Computed values

freestanding corundum-type Al2O3 (α phase, R-3c) nanosheet with (0001) faces and a thickness of 8 cation layers, Miller indices based on a 4.8 × 4.8 × 13.0 Å unit cell, replacement of 3 O with 2 N, 1 such per 20 Å² cell on each surface
functional: r²SCAN+rVV10
remark: not checked against measurements; it may have no barrier to the lower form; only metastable
surface stress component parallel to the 4.75 Å lattice vector (positive = tensile): -9.41 N/m
transverse surface stress (90° to the 4.75 Å cell axis, tensile > 0): -7.18 N/m
magnitude of the surface shear stress along the 4.75 Å cell edge: 1.80 N/m

unsupported 3-cation-layer slab model of the rutile (P42/mnm) SnO2 (001) surface, no adsorbates
functional: r²SCAN+rVV10
remark: not checked against measurements
surface stress component parallel to the 4.75 Å lattice vector (positive = tensile): 2.68 N/m
transverse surface stress (90° to the 4.75 Å cell axis, tensile > 0): 2.68 N/m
magnitude of the surface shear stress along the 4.75 Å cell edge: 3.07 N/m